DFT results

r2SCAN gives Mg$_{2}$HgCdS$_{4}$ [I-42m, #121] a refractive indices for light polarised (across c) of 2.250 and a refractive indices for light polarised (along c) of 2.219. r2SCAN gives SrAl$_{2}$O$_{4}$ [P6$_{3}$, #173] a refractive indices for light polarised (across c) of 1.664 and a refractive indices for light polarised (along c) of 1.653. In experiments on SrAl2O4 (P21), the refractive index is 1.649 (at 589 nm, least principal value) and the refractive index is 1.663 (at 589 nm, greatest principal value). r2SCAN predicts that LaScGe$_{2}$O$_{7}$ [C2, #5] has a refractive indices for light polarised (at θ = 20° from z and φ = 180° from x) of 1.853, a refractive indices for light polarised (along b) of 1.893 and a refractive indices for light polarised (at θ = 70° from z and φ = 0° from x) of 1.924. r2SCAN predicts that BaS$_{3}$ [P-42$_{1}$m, #113] has a refractive indices for light polarised (across c) of 2.417 and a refractive indices for light polarised (along c) of 2.267.